First-principles data

RPBE on rescaled r2SCAN geometries run on Al [Fm-3m], cleavage through a sheet of Mo on Al sites in the (111) plane, 3.63 Mo per nm² or 1 per 4 primitive cells of the plane, neutral cell, cut between atomic planes 2.30 Å apart (remark: not checked against measurements) finished: relaxed work of separation (both faces together) = 1.783 J/m²